{"compound": "gas-phase oxidative-addition pathway from RhH(CO)3 + HCl to RhH2Cl(CO)3", "method": "ωB97M-V//ωB97X-D3(BJ)", "Eckart transmission coefficient for the highest-energy transition state at 100 °C": 1.5, "Eckart transmission coefficient for the highest-energy transition state at 200 °C": 1.3, "Eckart transmission coefficient for the highest-energy transition state at 300 °C": 1.2, "Eckart transmission coefficient for the highest-energy transition state at 400 °C": 1.1}
{"compound": "gas-phase addition pathway from WOCl4 + BCl3 to W(BCl2O)Cl5", "method": "ωB97M-V//ωB97X-D3(BJ)", "Eckart transmission coefficient for the highest-energy transition state at 100 °C": 1, "Eckart transmission coefficient for the highest-energy transition state at 200 °C": 1, "Eckart transmission coefficient for the highest-energy transition state at 300 °C": 1, "Eckart transmission coefficient for the highest-energy transition state at 400 °C": 1}
{"compound": "gas-phase conversion of WCl5 to WCl4I via protonolysis by HI with release of HCl", "method": "ωB97M-V//ωB97X-D3(BJ)", "Eckart transmission coefficient for the highest-energy transition state at 100 °C": 1.3, "Eckart transmission coefficient for the highest-energy transition state at 200 °C": 1.2, "Eckart transmission coefficient for the highest-energy transition state at 300 °C": 1.1, "Eckart transmission coefficient for the highest-energy transition state at 400 °C": 1.1}
{"compound": "gas-phase silylation Ir(acac)(cod) + Si2H6 → Ir(SiH3)(cod) + SiH3OC(CH3)(CHC(CH3)(O))", "system": "acac: acetylacetonate, cod: 1,5-cyclooctadiene", "method": "ωB97M-V//ωB97X-D3(BJ)", "Eckart transmission coefficient for the highest-energy transition state at 100 °C": 1, "Eckart transmission coefficient for the highest-energy transition state at 200 °C": 1, "Eckart transmission coefficient for the highest-energy transition state at 300 °C": 1, "Eckart transmission coefficient for the highest-energy transition state at 400 °C": 1}
{"compound": "gas-phase abstraction Ru(C6H6)(chd) + NH2 → Ru(cyclo[CH2CHCHCHCHCH])(C6H6) + NH3", "system": "chd: 1,3-cyclohexadiene", "method": "ωB97M-V//ωB97X-D3(BJ)", "Eckart transmission coefficient for the highest-energy transition state at 100 °C": 2.7, "Eckart transmission coefficient for the highest-energy transition state at 200 °C": 1.9, "Eckart transmission coefficient for the highest-energy transition state at 300 °C": 1.6, "Eckart transmission coefficient for the highest-energy transition state at 400 °C": 1.4}
{"compound": "reaction of TiF4 with SiH4 to form Ti(SiH3)F3 and HF in the gas phase", "method": "ωB97M-V//ωB97X-D3(BJ)", "Eckart transmission coefficient for the highest-energy transition state at 100 °C": 1.5, "Eckart transmission coefficient for the highest-energy transition state at 200 °C": 1.3, "Eckart transmission coefficient for the highest-energy transition state at 300 °C": 1.2, "Eckart transmission coefficient for the highest-energy transition state at 400 °C": 1.1}
{"compound": "gas-phase reaction HN(CH3)2 + SiH(NH2)3 → H2 + Si(NH2)3(N(CH3)2)", "system": "second reactant: a molecular model of a hydride on nitride; surface modeled: silicon nitride", "method": "ωB97M-V//ωB97X-D3(BJ)", "Eckart transmission coefficient for the highest-energy transition state at 100 °C": 3.6, "Eckart transmission coefficient for the highest-energy transition state at 200 °C": 2.1, "Eckart transmission coefficient for the highest-energy transition state at 300 °C": 1.6, "Eckart transmission coefficient for the highest-energy transition state at 400 °C": 1.4}
{"compound": "the gas-phase ligand exchange Rh(acac)(cod) + AlH3 → RhH(cod) + AlH2(acac)", "system": "acac: acetylacetonate, cod: 1,5-cyclooctadiene", "method": "ωB97M-V//ωB97X-D3(BJ)", "Eckart transmission coefficient for the highest-energy transition state at 100 °C": 1, "Eckart transmission coefficient for the highest-energy transition state at 200 °C": 1, "Eckart transmission coefficient for the highest-energy transition state at 300 °C": 1, "Eckart transmission coefficient for the highest-energy transition state at 400 °C": 1}
{"compound": "gas-phase silylation Ni(acac)2 + SiH4 → Ni(SiH3)(acac) + Hacac", "system": "Hacac: acetylacetone (enol), acac: acetylacetonate", "method": "ωB97M-V//ωB97X-D3(BJ) (ωB97X-V for some structures)", "Eckart transmission coefficient for the highest-energy transition state at 100 °C": 1, "Eckart transmission coefficient for the highest-energy transition state at 200 °C": 1, "Eckart transmission coefficient for the highest-energy transition state at 300 °C": 1, "Eckart transmission coefficient for the highest-energy transition state at 400 °C": 1}
{"compound": "gas-phase reaction Ru(cyclo[CHCHCHCHN])(EtCp) + Si(NH2)4 → Ru(EtCp)(NH2) + Si(NH2)3(cyclo[NCHCHCHCH])", "system": "second reactant: a molecular model of an amino group; surface modeled: silicon nitride", "method": "ωB97M-V//ωB97X-D3(BJ)", "Eckart transmission coefficient for the highest-energy transition state at 100 °C": 1, "Eckart transmission coefficient for the highest-energy transition state at 200 °C": 1, "Eckart transmission coefficient for the highest-energy transition state at 300 °C": 1, "Eckart transmission coefficient for the highest-energy transition state at 400 °C": 1}
{"compound": "bimolecular gas-phase exchange Ga(CH3)3 + SiH(CH3)3 → GaH(CH3)2 + Si(CH3)4", "method": "ωB97M-V//ωB97X-D3(BJ)", "Eckart transmission coefficient for the highest-energy transition state at 100 °C": 1, "Eckart transmission coefficient for the highest-energy transition state at 200 °C": 1, "Eckart transmission coefficient for the highest-energy transition state at 300 °C": 1, "Eckart transmission coefficient for the highest-energy transition state at 400 °C": 1}
{"compound": "bimolecular gas-phase exchange MoO2Cl2 + AlH(CH3)2 → MoH(O)2Cl + Al(CH3)2Cl", "method": "ωB97M-V//ωB97X-D3(BJ)", "Eckart transmission coefficient for the highest-energy transition state at 100 °C": 1, "Eckart transmission coefficient for the highest-energy transition state at 200 °C": 1, "Eckart transmission coefficient for the highest-energy transition state at 300 °C": 1, "Eckart transmission coefficient for the highest-energy transition state at 400 °C": 1}
{"compound": "bimolecular gas-phase exchange SiHCl3 + SiH3N(CH3)2 → SiCl3N(CH3)2 + SiH4", "method": "ωB97M-V//ωB97X-D3(BJ)", "Eckart transmission coefficient for the highest-energy transition state at 100 °C": 1.1, "Eckart transmission coefficient for the highest-energy transition state at 200 °C": 1, "Eckart transmission coefficient for the highest-energy transition state at 300 °C": 1, "Eckart transmission coefficient for the highest-energy transition state at 400 °C": 1}
{"compound": "gas-phase reaction MoO2Br2 + Si(OH)(OSiH3)3 → MoO(OSi(OSiH3)3)(OH)Br2", "system": "second reactant: a molecular model of a lone silanol; surface modeled: silica", "method": "ωB97M-V//ωB97X-D3(BJ)", "Eckart transmission coefficient for the highest-energy transition state at 100 °C": 4.3, "Eckart transmission coefficient for the highest-energy transition state at 200 °C": 2.3, "Eckart transmission coefficient for the highest-energy transition state at 300 °C": 1.8, "Eckart transmission coefficient for the highest-energy transition state at 400 °C": 1.5}
{"compound": "bimolecular gas-phase exchange Ga(CH3)3 + Si2H6 → GaH(CH3)2 + CH3SiH2SiH3", "method": "ωB97M-V//ωB97X-D3(BJ)", "Eckart transmission coefficient for the highest-energy transition state at 100 °C": 1.1, "Eckart transmission coefficient for the highest-energy transition state at 200 °C": 1.1, "Eckart transmission coefficient for the highest-energy transition state at 300 °C": 1, "Eckart transmission coefficient for the highest-energy transition state at 400 °C": 1}
{"compound": "gas-phase reaction MoCl5 + SiF(OSiH3)3 → MoCl4F + SiCl(OSiH3)3", "system": "second reactant: a molecular model of a fluoride; surface modeled: silica", "method": "ωB97M-V//ωB97X-D3(BJ)", "Eckart transmission coefficient for the highest-energy transition state at 100 °C": 1, "Eckart transmission coefficient for the highest-energy transition state at 200 °C": 1, "Eckart transmission coefficient for the highest-energy transition state at 300 °C": 1, "Eckart transmission coefficient for the highest-energy transition state at 400 °C": 1}
{"compound": "gas-phase reaction Hf(MeCp)2(CH3)2 + SiH3NHSiH3 → Hf(N(SiH3)2)(MeCp)2(CH3) + CH4", "system": "second reactant: a molecular model of an imide bridge; surface modeled: silicon nitride", "method": "ωB97M-V//ωB97X-D3(BJ)", "Eckart transmission coefficient for the highest-energy transition state at 100 °C": 2.3, "Eckart transmission coefficient for the highest-energy transition state at 200 °C": 1.7, "Eckart transmission coefficient for the highest-energy transition state at 300 °C": 1.4, "Eckart transmission coefficient for the highest-energy transition state at 400 °C": 1.3}
{"compound": "gas-phase reaction Mo(CO)5 + cyclo[NHSiH2NHSiH2] → MoH(cyclo[NSiH2NHSiH2])(CO)5", "system": "second reactant: a molecular model of a silazane ring of two Si; surface modeled: silicon nitride", "method": "ωB97M-V//ωB97X-D3(BJ)", "Eckart transmission coefficient for the highest-energy transition state at 100 °C": 2.2, "Eckart transmission coefficient for the highest-energy transition state at 200 °C": 1.6, "Eckart transmission coefficient for the highest-energy transition state at 300 °C": 1.4, "Eckart transmission coefficient for the highest-energy transition state at 400 °C": 1.3}
{"compound": "the gas-phase abstraction RhCl3 + SiH3 → RhCl2 + SiH3Cl", "method": "ωB97M-V//ωB97X-D3(BJ)", "Eckart tunneling factor at the highest transition state (100 °C, doublet path)": 1, "Eckart tunneling factor at the highest transition state (200 °C, doublet path)": 1, "Eckart tunneling factor at the highest transition state (300 °C, doublet path)": 1, "Eckart tunneling factor at the highest transition state (400 °C, doublet path)": 1}
{"compound": "gas-phase conversion of AlH(CH3)2 to AlH(NH2NH)(CH3) via protonolysis by N2H4 with release of CH4", "method": "ωB97M-V//ωB97X-D3(BJ)", "Eckart transmission coefficient for the highest-energy transition state at 100 °C": 3.7, "Eckart transmission coefficient for the highest-energy transition state at 200 °C": 2.3, "Eckart transmission coefficient for the highest-energy transition state at 300 °C": 1.8, "Eckart transmission coefficient for the highest-energy transition state at 400 °C": 1.5}
{"compound": "gas-phase conversion of SiHCl3 to SiCl3OOH via protonolysis by H2O2 with release of H2", "method": "ωB97M-V//ωB97X-D3(BJ)", "Eckart transmission coefficient for the highest-energy transition state at 100 °C": 4.6, "Eckart transmission coefficient for the highest-energy transition state at 200 °C": 2.3, "Eckart transmission coefficient for the highest-energy transition state at 300 °C": 1.7, "Eckart transmission coefficient for the highest-energy transition state at 400 °C": 1.5}
{"compound": "gas-phase ligand exchange Ir(acac)(CO)2 + AlH3 → IrH(CO)2 + AlH2(acac)", "system": "acac: acetylacetonate", "method": "ωB97M-V//ωB97X-D3(BJ)", "Eckart transmission coefficient for the highest-energy transition state at 100 °C": 1, "Eckart transmission coefficient for the highest-energy transition state at 200 °C": 1, "Eckart transmission coefficient for the highest-energy transition state at 300 °C": 1, "Eckart transmission coefficient for the highest-energy transition state at 400 °C": 1}
{"compound": "gas-phase reaction Al(CH3)3 + cyclo[CH2SiH2CH2SiH2] → Al(CH2SiH2CH2SiH2CH3)(CH3)2", "system": "second reactant: a molecular model of a carbosilane ring of two Si; surface modeled: a low-k organosilicate", "method": "ωB97M-V//ωB97X-D3(BJ)", "Eckart transmission coefficient for the highest-energy transition state at 100 °C": 1.1, "Eckart transmission coefficient for the highest-energy transition state at 200 °C": 1, "Eckart transmission coefficient for the highest-energy transition state at 300 °C": 1, "Eckart transmission coefficient for the highest-energy transition state at 400 °C": 1}
{"compound": "the gas-phase silylation RhH(CO)4 + Si2H6 → Rh(SiH3)(CO)4 + SiH4", "method": "ωB97M-V//ωB97X-D3(BJ)", "Eckart transmission coefficient for the highest-energy transition state at 100 °C": 1.7, "Eckart transmission coefficient for the highest-energy transition state at 200 °C": 1.4, "Eckart transmission coefficient for the highest-energy transition state at 300 °C": 1.2, "Eckart transmission coefficient for the highest-energy transition state at 400 °C": 1.2}
{"compound": "Ir(acac)(CO) + CH3CH2I → Ir(C2H5)(acac)I(CO) (gas-phase oxidative addition)", "system": "acac: acetylacetonate", "method": "ωB97M-V//ωB97X-D3(BJ)", "Eckart transmission coefficient for the highest-energy transition state at 100 °C": 1, "Eckart transmission coefficient for the highest-energy transition state at 200 °C": 1, "Eckart transmission coefficient for the highest-energy transition state at 300 °C": 1, "Eckart transmission coefficient for the highest-energy transition state at 400 °C": 1}
{"compound": "gas-phase silylation Co(tmeda)Cl2 + Si2H6 → Co(tmeda)(SiH3)Cl + SiH3Cl", "system": "tmeda: tetramethylethylenediamine", "method": "ωB97M-V//ωB97X-D3(BJ)", "Eckart transmission coefficient for the highest-energy transition state at 100 °C": 1, "Eckart transmission coefficient for the highest-energy transition state at 200 °C": 1, "Eckart transmission coefficient for the highest-energy transition state at 300 °C": 1, "Eckart transmission coefficient for the highest-energy transition state at 400 °C": 1}
{"compound": "gas-phase reaction MoO2Br2 + C6H5OH → MoO2(OC6H5)Br + HBr", "system": "second reactant: a molecular model of a phenolic hydroxyl; surface modeled: an oxidised carbon mask, or a resist", "method": "ωB97M-V//ωB97X-D3(BJ)", "Eckart transmission coefficient for the highest-energy transition state at 100 °C": 1.4, "Eckart transmission coefficient for the highest-energy transition state at 200 °C": 1.2, "Eckart transmission coefficient for the highest-energy transition state at 300 °C": 1.1, "Eckart transmission coefficient for the highest-energy transition state at 400 °C": 1.1}
{"compound": "gas-phase reaction Hf(MeCp)2(CH3)2 + B(OH)(OSiH3)2 → Hf(OB(OSiH3)2)(MeCp)2(CH3) + CH4", "system": "second reactant: a molecular model of boron's hydroxyl; surface modeled: silica", "method": "ωB97M-V//ωB97X-D3(BJ)", "Eckart transmission coefficient for the highest-energy transition state at 100 °C": 1.2, "Eckart transmission coefficient for the highest-energy transition state at 200 °C": 1.1, "Eckart transmission coefficient for the highest-energy transition state at 300 °C": 1.1, "Eckart transmission coefficient for the highest-energy transition state at 400 °C": 1.1}
{"compound": "gas-phase protolysis Ru(C2H5)Cp(CO)2 + HCOOH → Ru(C2H5)(HCOO)(CO)2 + CpH", "method": "ωB97M-V//ωB97X-D3(BJ) (ωB97X-V for some structures)", "Eckart transmission coefficient for the highest-energy transition state at 100 °C": 4, "Eckart transmission coefficient for the highest-energy transition state at 200 °C": 2.2, "Eckart transmission coefficient for the highest-energy transition state at 300 °C": 1.7, "Eckart transmission coefficient for the highest-energy transition state at 400 °C": 1.5}
{"compound": "gas-phase metathesis MoOCl3 + SiH3N(CH3)2 → MoO(N(CH3)2)Cl2 + SiH3Cl", "method": "ωB97M-V//ωB97X-D3(BJ)", "Eckart transmission coefficient for the highest-energy transition state at 100 °C": 1, "Eckart transmission coefficient for the highest-energy transition state at 200 °C": 1, "Eckart transmission coefficient for the highest-energy transition state at 300 °C": 1, "Eckart transmission coefficient for the highest-energy transition state at 400 °C": 1}
{"compound": "reaction of IrH(CO)4 with SiH4 to form Ir(SiH3)(CO)4 and H2 in the gas phase", "method": "ωB97M-V//ωB97X-D3(BJ)", "Eckart transmission coefficient for the highest-energy transition state at 100 °C": 3.8, "Eckart transmission coefficient for the highest-energy transition state at 200 °C": 2.1, "Eckart transmission coefficient for the highest-energy transition state at 300 °C": 1.6, "Eckart transmission coefficient for the highest-energy transition state at 400 °C": 1.4}
{"compound": "gas-phase oxidative-addition pathway from Ir(CH2CHCH2)(CO)2 + Si2H6 to Ir(CH2CHCH2)(SiH3)2(CO)2", "method": "ωB97M-V//ωB97X-D3(BJ)", "Eckart transmission coefficient for the highest-energy transition state at 100 °C": 1, "Eckart transmission coefficient for the highest-energy transition state at 200 °C": 1, "Eckart transmission coefficient for the highest-energy transition state at 300 °C": 1, "Eckart transmission coefficient for the highest-energy transition state at 400 °C": 1}